{"compound": "baddeleyite-type HfO₂", "system": "N_O–Ta_Hf pair, on the O site with 4 Hf neighbours at a mean 2.20 Å, net spin 1 μB at charge -1 and 2 μB at charge -2", "method": "HISS", "remark": "the pair isn't bound at some charges; this method missed its lab check", "(-1/-2) charge transition level above the VBM [eV]": 6.22, "(-1/-2) charge transition level below the CBM [eV]": 0.35}
{"compound": "P substituting for Al at the coincidence interface of Al3Sc(111) with Ti-terminated TiN(111)", "system": "one solute atom per 0.87 nm², matched at 1:4 surface cells, rotated by 0°, TiN strained by -3.4% and -3.4%", "method": "RPBE", "remark": "not checked against measurements; an idealized interface, with no sites tried inside the TiN", "E_seg at the most stable segregation site, relative to a substitutional site in bulk Al₃Sc (negative if bound) [eV]": -0.59}
{"compound": "gas-phase dissociative electron attachment e⁻ + SnMe3(iPr) → SnMe2(iPr) + CH3⁻", "method": "CCSD(T)//ωB97X-D3(BJ)", "remark": "not checked against measurements", "thermochemical threshold at 0 K [eV]": 2.94}
{"compound": "β-Si₃N₄(0001) (NH₂: 6.0 nm⁻², NH: 6.0 nm⁻²)", "system": "band of the wag of NH2 bonded to Hf and Si (mixed with the twist of NH2 bonded to Hf and Si; the higher in wavenumber of 2 such; one mode per cell) at the reacting site after the step N-HfCl2(NH2)* + NH3 → N-HfCl(NH2)2* + HCl (earlier: HfCl4 binds at N-H and loses Cl as HCl, then NH3 replaces the grafted group's Cl with NH2, releasing HCl), 1.5 nm² cell", "method": "GGA-PBEsol", "remark": "not checked against measurements; the product may have lower forms; rough, from few k-points", "in-plane infrared intensity I_x + I_y per cell [km/mol]": 310}
{"compound": "amorphous InGaZnO4 with 6.9 OH per nm²", "system": "reaction O-H* + SnBr4 → O-SnBr3* + HBr (first ligand exchange), 1.16 nm² cell", "method": "r2SCAN+rVV10", "remark": "one patch of a glass that a learned potential made; other bonds change too", "ΔZPVE from isolated reactants to isolated products [eV]": -0.13}
{"compound": "reaction of the F⁻ anion with Si(OSiH₃)F₂–OSiH₃ (model compound for SiO₂) that cleaves the Si–O linkage in water", "system": "4 further explicit waters, etchant at 1 mol/L, associative path", "method": "ωB97M-V/C-PCM//B3LYP-D4", "remark": "this method missed its lab check; in ωB97M-V/SMD it lies below a neighboring minimum, so is no barrier from that side", "ΔG‡ of TS4 (Si–O bond scission) measured from the separated reactants at 25 °C [kJ mol⁻¹]": 20.9}
{"compound": "otherwise H-terminated Si(001)-(2×1)", "system": "reaction SiH3Cl(g) → SiH2Cl* + H* (dissociative adsorption) at neighbouring atoms of two dimers in one row (bare Si and bare Si), 2.36 nm² cell", "method": "transition-state theory on rev-vdW-DF2//r2SCAN+rVV10", "remark": "r2SCAN+rVV10 missed its lab check on barriers; a barrierless path may exist", "lg(r/s⁻¹) per free surface site, gas → TS, 1 Torr, 1000 °C": 4.5}
{"compound": "bare α-Al2O3(1-102)", "system": "ordered monolayer of the sulfonic acid C10H5F17O3S (R-SO3H → RSO3* + H*, R = 1H,1H,2H,2H-perfluorodecyl, H* on a surface anion), 2.74 molecules per nm², 2 per cell", "method": "rev-vdW-DF2", "remark": "this kind of calculation missed its lab check; such changes were mostly too negative", "Φ_coated − Φ_uncoated (step in E_vac at zero band bending) [eV]": 0.19}